- NbRh (#10): DFT-r2SCAN ωp 5.40 eV, vF,rms 4.27 ×10⁵ m/s, ρ0 × λ 7.86 ×10⁻¹⁶ Ω m², smallest intraband plasma frequency 4.09 eV, maximum Drude plasma frequency 6.07 eV, electrical resistivity times electron mean free path (ρ·λ) for transport along the best axis 6.60 ×10⁻¹⁶ Ω m²
- MoRh4Pt2 (#1): DFT-r2SCAN ωp 3.46 eV, vF,rms 2.83 ×10⁵ m/s, ρ0 × λ 12.9 ×10⁻¹⁶ Ω m², smallest intraband plasma frequency 2.68 eV, maximum Drude plasma frequency 4.49 eV, electrical resistivity times electron mean free path (ρ·λ) for transport along the best axis 8.43 ×10⁻¹⁶ Ω m²
- Sr3Ce2UP6 (C2/m): r2SCAN+rVV10 ωp 0.17 eV, vF,rms 0.15 ×10⁵ m/s, ρ0 × λ 262 ×10⁻¹⁶ Ω m², smallest intraband plasma frequency 0.04 eV, maximum Drude plasma frequency 0.22 eV, electrical resistivity times electron mean free path (ρ·λ) for transport along the best axis 169 ×10⁻¹⁶ Ω m²
- Sr2MgAg4Zn3 (#115): DFT-r2SCAN ωp 5.35 eV, vF,rms 7.43 ×10⁵ m/s, ρ0 × λ 14.0 ×10⁻¹⁶ Ω m², smallest intraband plasma frequency 5.07 eV, maximum Drude plasma frequency 5.49 eV, electrical resistivity times electron mean free path (ρ·λ) for transport along the best axis 12.8 ×10⁻¹⁶ Ω m²